DFT results

When the Ge–N complex (Ge_Ga–N_O) in beta-gallium oxide (lowest-energy configuration for each charge state) is calculated with DFT (r2SCAN) (remark: the supercell may bias an open shell's anisotropy; not checked against measurements), the minimum principal component of the elastic dipole tensor, charge state +1, Fermi level at the valence band maximum (positive for expansion) is -1.9 eV, the intermediate principal value of the force dipole tensor (elastic dipole, positive for dilation of the crystal) in the +1 charge state, EF at the valence band top is 1.6 eV and the elastic dipole tensor, max. principal value (q = +1, EF at VBM, > 0 for expansion) is 2.6 eV.

When the ligand transfer F* + SOCl2 → Cl* + SOFCl, which hands Cl to the added Zr atom (originally bonded to 6 F) on β-ZrF4(100) with one added ZrF4 unit (1.54 nm² cell) is calculated with RPBE//r2SCAN+rVV10 (remark: r2SCAN+rVV10 missed its lab check on barriers; a higher saddle may lie on the way; the barrier may be largely the molecule's release from another site), the activation energy from the adsorbed state is 0.59 eV, the TS energy relative to separated reactants is 1.10 eV, the Ea,rev (from the adsorbed products) is 0.41 eV and the maximum energy climb along the path through desorption, from any state to a later one is 1.10 eV.

When Al/Ru-terminated RuAl(110) with adsorbed CH3CH2CHC is calculated with optB88-vdW//rev-vdW-DF2 (remark: the same calculation in rev-vdW-DF2 missed its lab check), the formation energy (reference species: CH4(g), H2(g)) is 2.77 eV.

When (CH3)3CNH2 adsorbed on Mo(110) precovered with 10.7 O per nm² (1.12 nm² cell) is calculated with r2SCAN+rVV10//rev-vdW-DF2 (remark: the same calculation in rev-vdW-DF2 missed its lab check on clean surfaces; the layer has a lower arrangement that the search missed), the energy of adsorption (negative = exothermic) is -1.54 eV.